Simulation summary

With HSE06 ΔSCF on r2SCAN+rVV10 geometries, we obtain for a surface Hf atom (bonded to 6 O, and to Cl of the adsorbate; 1.8 Å below the adsorbate-free surface's top heavy atom; one of 2 alike) beside intact adsorbed SiCl4 on hydroxylated monoclinic HfO2(-111), with 2.3 terminal OH and 2.3 bridging OH per nm² (coverage 0.76 per nm²) (remark: its lab check passed, but had no case like this; at best metastable, as a reacted form is lower; less sure for a transition metal in a compound) a Hf 4f7/2 binding energy shift relative to the substrate peak of 0.07 eV.
Calculations on a Hf atom (in Cl2HHfS; bonded to 2 Cl and S, and to 2 O of the surface) of the adsorbed product of the step O-HfCl3* + H2S → O-HfCl2(SH)* + HCl (earlier: HfCl4 binds at O-H and loses Cl as HCl) on hydroxylated α-cristobalite SiO2(101) (single silanols, 4.9 OH/nm²) (surface concentration Γ = 0.61 nm⁻²) with HSE06 ΔSCF on r2SCAN+rVV10 geometries (remark: not checked against measurements; the product may have lower forms; less sure for a transition metal in a compound) yield a Hf 4f7/2 XPS peak shift in binding energy, referenced to Hf with 4 bonded Cl neighbours in HfCl4 vapour of -1.28 eV.